{"compound": "ZrSi2(010) on RbGeI3(100)", "method": "r2SCAN+rVV10", "remark": "this method failed a lab check: work of separation", "interfacial work of separation [J/m^2]": 1.55}
{"compound": "Au(111) on TlAlF4(001)", "method": "r2SCAN+rVV10", "remark": "this method failed a lab check: work of separation", "interfacial work of separation [J/m^2]": 0.443}
{"compound": "K2HgO2(001) on Ta2O5(110), coincidence cell 2", "method": "r2SCAN+rVV10", "interfacial work of separation [J/m^2]": 1.33, "shortest nearest-neighbour distance across the interface [Å]": 1.92, "interface dipole Δ [eV]": -3.57}
{"compound": "R-3m SrCN2(01-12) on I-42d CuInSe2(110)", "method": "r2SCAN+rVV10", "interfacial work of separation [J/m^2]": 0.704, "shortest nearest-neighbour distance across the interface [Å]": 2.12, "interface dipole Δ [eV]": -2.28}